{"formula": "La2SbTe", "sg": "P4/mmm", "case": "migration of the lanthanum vacancy, path: the easiest that leads in all three directions", "xc": "r2SCAN+rVV10 on a learned potential's paths", "migration barrier in all three directions [eV]": 3.00}
{"formula": "CrTaZr", "sg": "Imma", "case": "chromium interstitial migration, path: the easiest that leads in all three directions", "xc": "r2SCAN on a learned potential's paths", "migration barrier in all three directions [eV]": 1.46}
{"formula": "cubic perovskite BaO3Sn", "case": "barium interstitial migration, ion charge: 2, path: the easiest that leads in all three directions", "xc": "r2SCAN on a learned potential's paths", "migration barrier in all three directions [eV]": 1.79}
{"formula": "D019 GeMn3", "case": "migration of the manganese vacancy, path: the easiest that leads in all three directions", "xc": "r2SCAN on a learned potential's paths", "migration barrier in all three directions [eV]": 1.10}
{"formula": "AgGaSe4Zn2", "sg": "I-42m", "case": "silver interstitial migration, ion charge: 1, path: the easiest that leads in all three directions", "xc": "r2SCAN on a learned potential's paths", "migration barrier in all three directions [eV]": 0.45}
{"formula": "Ca5Pt2", "sg": "C2/c", "case": "migration of the calcium vacancy, path: the easiest that leads in all three directions", "xc": "r2SCAN on a learned potential's paths", "migration barrier in all three directions [eV]": 0.60}
{"formula": "Ca4IrO6", "sg": "R-3c", "case": "migration of the oxygen vacancy, path: the easiest that leads in all three directions", "xc": "r2SCAN on a learned potential's paths", "migration barrier in all three directions [eV]": 1.20}
{"formula": "AgGeLa3S7", "sg": "P63", "case": "silver interstitial migration, ion charge: 1, path: the easiest that leads in all three directions", "xc": "r2SCAN on a learned potential's paths", "migration barrier in all three directions [eV]": 0.60}
{"formula": "rhombohedral perovskite AlLaO3", "case": "lanthanum interstitial migration, ion charge: 3, path: the easiest that leads in all three directions", "xc": "r2SCAN on a learned potential's paths", "migration barrier in all three directions [eV]": 1.94}
{"formula": "wurtzite MgTe", "case": "magnesium interstitial migration, ion charge: 2, path: the easiest that leads in all three directions", "xc": "r2SCAN+rVV10 on a learned potential's paths", "migration barrier in all three directions [eV]": 0.70}
{"formula": "monoclinic O2V", "sg": "P21/c", "case": "migration of the oxygen vacancy, ion charge: -2, path: the easiest that leads in all three directions", "xc": "r2SCAN+U on a learned potential's paths", "migration barrier in all three directions [eV]": 0.64}
{"formula": "NiSb2O4", "sg": "P42/mbc", "case": "Ni migration by the vacancy mechanism, charge: 2, path: the easiest that leads in all three directions", "xc": "r2SCAN+U on a learned potential's paths", "migration barrier in all three directions [eV]": 4.46}
{"formula": "F6MgRh", "sg": "R-3", "case": "migration of the fluorine vacancy, ion charge: -1, path: the easiest that leads in all three directions", "xc": "r2SCAN on a learned potential's paths", "migration barrier in all three directions [eV]": 1.00}
{"formula": "In2Si2O7", "sg": "C2/m", "case": "In migration by the vacancy mechanism, charge: 3, path: the easiest that leads in all three directions", "xc": "r2SCAN on a learned potential's paths", "migration barrier in all three directions [eV]": 2.88}
{"formula": "orthorhombic-I HfO2", "sg": "Pbca", "case": "O migration by the vacancy mechanism, charge: -2, path: the easiest that leads in all three directions", "xc": "r2SCAN on a learned potential's paths", "migration barrier in all three directions [eV]": 0.64}
{"formula": "Bi2Ca4O", "sg": "I4/mmm", "case": "migration of the calcium vacancy, ion charge: 2, path: the easiest that leads in all three directions", "xc": "r2SCAN+rVV10 on a learned potential's paths", "migration barrier in all three directions [eV]": 1.39}
{"formula": "w-AlN", "case": "migration of the aluminum vacancy, ion charge: 3, path: the easiest that leads in all three directions", "xc": "r2SCAN on a learned potential's paths", "remark": "The barrier in all three directions came out 0.12 eV below that of the easiest path, which can't be so. The two calculations differ in their size corrections or in the hops that they took to DFT, and both are that unsure", "migration barrier in all three directions [eV]": 2.33}
{"formula": "As4CdGa2Sn", "sg": "I-42m", "case": "arsenic interstitial migration, path: the easiest that leads in all three directions", "xc": "r2SCAN+rVV10 on a learned potential's paths", "migration barrier in all three directions [eV]": 0.83}
{"formula": "GeOSe2Sr", "sg": "P212121", "case": "migration of the strontium vacancy, ion charge: 2, path: the easiest that leads in all three directions", "xc": "r2SCAN on a learned potential's paths", "migration barrier in all three directions [eV]": 1.69}
{"formula": "tetragonal BaMoO4", "case": "barium interstitial migration, ion charge: 2, path: the easiest that leads in all three directions", "xc": "r2SCAN on a learned potential's paths", "migration barrier in all three directions [eV]": 0.88}
{"formula": "ordered Cd0.75Zn0.25Te", "sg": "P-43m", "case": "tellurium interstitial migration, path: the easiest that leads in all three directions", "xc": "r2SCAN+rVV10 on a learned potential's paths", "migration barrier in all three directions [eV]": 0.34}
{"formula": "trigonal C5V6", "case": "migration of the vanadium vacancy, path: the easiest that leads in all three directions", "xc": "r2SCAN on a learned potential's paths", "migration barrier in all three directions [eV]": 4.96}
{"formula": "Zr3Zn3N", "sg": "Fd-3m", "case": "Zn migration by the interstitial mechanism, path: the easiest that leads in all three directions", "xc": "r2SCAN on a learned potential's paths", "migration barrier in all three directions [eV]": 0.10}
{"formula": "orthorhombic perovskite GaLaO3", "case": "migration of the oxygen vacancy, ion charge: -2, path: the easiest that leads in all three directions", "xc": "r2SCAN on a learned potential's paths", "migration barrier in all three directions [eV]": 0.39}
{"formula": "ordered AlSb0.5As0.5", "sg": "P-4m2", "case": "aluminum interstitial migration, ion charge: 3, path: the easiest that leads in all three directions", "xc": "r2SCAN+rVV10 on a learned potential's paths", "migration barrier in all three directions [eV]": 1.13}
{"formula": "ordered Hf0.25Zr0.75O2", "sg": "I-42m", "case": "migration of the oxygen vacancy, ion charge: -2, path: the easiest that leads in all three directions", "xc": "r2SCAN on a learned potential's paths", "migration barrier in all three directions [eV]": 0.56}
{"formula": "CLaO", "sg": "C2/m", "case": "migration of the lanthanum vacancy, ion charge: 3, path: the easiest that leads in all three directions", "xc": "r2SCAN on a learned potential's paths", "migration barrier in all three directions [eV]": 3.07}
{"formula": "Ag2GeK2S4", "sg": "Fddd", "case": "migration of the silver vacancy, ion charge: 1, path: the easiest that leads in all three directions", "xc": "r2SCAN on a learned potential's paths", "migration barrier in all three directions [eV]": 0.90}
{"formula": "ordered ZnTe0.25Se0.75", "sg": "P-43m", "case": "selenium interstitial migration, path: the easiest that leads in all three directions", "xc": "r2SCAN+rVV10 on a learned potential's paths", "migration barrier in all three directions [eV]": 0.74}
{"formula": "AlB2-type ZrB2", "sg": "P6/mmm", "case": "B migration by the interstitial mechanism, path: the easiest that leads in all three directions", "xc": "r2SCAN on a learned potential's paths", "migration barrier in all three directions [eV]": 1.41}
{"formula": "O12Y4Zr3", "sg": "P-1", "case": "migration of the yttrium vacancy, ion charge: 3, path: the easiest that leads in all three directions", "xc": "r2SCAN on a learned potential's paths", "migration barrier in all three directions [eV]": 3.38}
{"formula": "BaSi4O9", "sg": "P-6c2", "case": "Ba migration by the vacancy mechanism, charge: 2, path: the easiest that leads in all three directions", "xc": "r2SCAN on a learned potential's paths", "migration barrier in all three directions [eV]": 4.17}